Calculated properties

| Compound | Space group | Case | Functional | Result | measured |
|---|---|---|---|---|---|
| LiCl | #186 | - | r2SCAN meta-GGA | density 1.72 g/cm^3; signed distance to the hull of all other phases (positive above) -2016 meV/atom; E_coh 3.51 eV/atom | LiCl (Fm-3m): cohesive energy 3.4 eV per atom; LiCl (rock-salt, Fm-3m): density 2.068 g/cm³ (298 K) |
| Zr₄Ta₂Mn₇ | #166 | - | r2SCAN meta-GGA | density 8.44 g/cm^3; signed distance to the hull of all other phases (positive above) 36 meV/atom; E_coh 4.82 eV/atom; density of states at the Fermi level 0.64 per eV per atom | - |
| MgPtMoO₆ | #141 | - | r2SCAN meta-GGA | density 6.34 g/cm^3; signed distance to the hull of all other phases (positive above) 174 meV/atom; E_coh 5.04 eV/atom | - |
| Ba₂Mg₃O₅ | #36 | - | r2SCAN+rVV10 | density 4.95 g/cm^3; signed distance to the hull of all other phases (positive above) 48 meV/atom; E_coh 5.31 eV/atom | - |
| CaMn2Co5 | R-3m | - | r2SCAN meta-GGA | density 6.11 g/cm^3; signed distance to the hull of all other phases (positive above) 156 meV/atom; E_coh 3.98 eV/atom; density of states at the Fermi level 0.49 per eV per atom | - |
| CuGaVO₅ | #62 | - | r2SCAN+U | density 4.62 g/cm^3; signed distance to the hull of all other phases (positive above) 29 meV/atom | - |
| Mn2SeS | P-6m2 | - | r2SCAN meta-GGA | density 4.99 g/cm^3; signed distance to the hull of all other phases (positive above) 35 meV/atom; E_coh 3.98 eV/atom | - |
| Cr₂ZrO₄ | #88 | - | r2SCAN meta-GGA | density 5.80 g/cm^3; signed distance to the hull of all other phases (positive above) 106 meV/atom; E_coh 6.09 eV/atom | - |
| Ga₃S₄ | #9 | - | r2SCAN+rVV10 | density 3.63 g/cm^3; signed distance to the hull of all other phases (positive above) 17 meV/atom; E_coh 3.84 eV/atom | - |
| CuHg₃AlO₅ | #4 | - | r2SCAN+rVV10 | density 8.89 g/cm^3; signed distance to the hull of all other phases (positive above) 29 meV/atom; E_coh 3.63 eV/atom | - |
| Bi₂Mg₄O₉ | #165 | - | r2SCAN meta-GGA | density 6.36 g/cm^3; signed distance to the hull of all other phases (positive above) -8 meV/atom; E_coh 4.50 eV/atom | - |
| tetragonal NaBH₄ | #137 | - | r2SCAN meta-GGA | density 1.17 g/cm^3; signed distance to the hull of all other phases (positive above) -84 meV/atom; E_coh 3.15 eV/atom | NaBH4 (phase not stated): density 1.07 g/cm³ (298 K, cubic crystals) |
| NbVSe8 | P422 | - | r2SCAN meta-GGA | density 5.77 g/cm^3; signed distance to the hull of all other phases (positive above) 76 meV/atom; E_coh 3.65 eV/atom; density of states at the Fermi level 0.20 per eV per atom | - |
| Sc₂Pd₅Bi₃ | #123 | - | r2SCAN+rVV10 | density 9.39 g/cm^3; signed distance to the hull of all other phases (positive above) 172 meV/atom; E_coh 4.36 eV/atom; density of states at the Fermi level 0.47 per eV per atom | - |
| Mo2Sb2Te | Pbcn | no spin | r2SCAN+rVV10 | density 9.12 g/cm^3; E_coh 3.89 eV/atom; density of states at the Fermi level 0.052 per eV per atom | - |
| TiCoGe | #62 | - | r2SCAN meta-GGA | density 7.25 g/cm^3; signed distance to the hull of all other phases (positive above) 7 meV/atom; E_coh 5.00 eV/atom; density of states at the Fermi level 0.49 per eV per atom | - |
| Ba2NbMoO6 | Fm-3m | - | r2SCAN+U | density 6.67 g/cm^3 | - |
| SiSe2 | Ibam | - | r2SCAN meta-GGA | density 3.37 g/cm^3; E_coh 3.76 eV/atom | density 3.65 g/cm³; SiSe2 (phase not stated): cohesive energy 3.61 eV per atom (heats of formation) |
| MoSe | #12 | - | r2SCAN+rVV10 | density 7.51 g/cm^3; signed distance to the hull of all other phases (positive above) 85 meV/atom; E_coh 4.83 eV/atom; density of states at the Fermi level 0.19 per eV per atom | - |
| CoNbF₆ | #87 | - | r2SCAN+U | density 4.17 g/cm^3; signed distance to the hull of all other phases (positive above) 60 meV/atom | - |
| RhZrSbSe₅ | #62 | - | r2SCAN+rVV10 | density 5.98 g/cm^3; signed distance to the hull of all other phases (positive above) 41 meV/atom; E_coh 4.36 eV/atom | - |
| Fe₇Rh₄Ga | #164 | - | r2SCAN meta-GGA | density 9.40 g/cm^3; signed distance to the hull of all other phases (positive above) 0 meV/atom; E_coh 5.06 eV/atom; density of states at the Fermi level 0.32 per eV per atom | - |
| Zn₂HfGeO₆ | #146 | - | r2SCAN+rVV10 | density 7.62 g/cm^3; signed distance to the hull of all other phases (positive above) 81 meV/atom; E_coh 5.47 eV/atom | - |
| InSn₂Sb | #51 | - | r2SCAN+rVV10 | density 5.58 g/cm^3; signed distance to the hull of all other phases (positive above) 92 meV/atom; E_coh 3.10 eV/atom; density of states at the Fermi level 0.16 per eV per atom | - |
| monoclinic TiO | - | - | r2SCAN meta-GGA | density 4.95 g/cm^3; E_coh 6.51 eV/atom; density of states at the Fermi level 0.118 per eV per atom | density 4.93 g/cm³ (α, monoclinic, theoretical density); TiO (phase not stated): cohesive energy 1238.8 kJ/mol (atomisation enthalpy at 298 K) |
| MgMnN₂ | #33 | ISPIN = 1 | r2SCAN meta-GGA | density 4.00 g/cm^3; E_coh 4.12 eV/atom; density of states at the Fermi level 0.521 per eV per atom | - |
| SnWO₃ | #63 | - | r2SCAN+rVV10 | density 7.20 g/cm^3; signed distance to the hull of all other phases (positive above) 107 meV/atom; E_coh 5.88 eV/atom; density of states at the Fermi level 0.14 per eV per atom | - |
| Cs₄BaI₆ | #167 | - | r2SCAN meta-GGA | density 3.91 g/cm^3; signed distance to the hull of all other phases (positive above) 9 meV/atom; E_coh 2.98 eV/atom | - |
| Cu₃Re₂O₁₀ | #166 | - | r2SCAN+U | density 5.09 g/cm^3; signed distance to the hull of all other phases (positive above) 99 meV/atom | - |
| MoNSeO₇ | #1 | - | r2SCAN+rVV10 | density 3.39 g/cm^3; signed distance to the hull of all other phases (positive above) 76 meV/atom; E_coh 4.40 eV/atom | - |
| Co₂Zr₂TaN₅ | #2 | - | r2SCAN meta-GGA | density 7.77 g/cm^3; E_coh 6.32 eV/atom; density of states at the Fermi level 0.09 per eV per atom | - |
| FeCo5Pd2N2 | I4/mmm | - | r2SCAN meta-GGA | density 8.96 g/cm^3; signed distance to the hull of all other phases (positive above) 11 meV/atom; E_coh 4.66 eV/atom; density of states at the Fermi level 0.78 per eV per atom | - |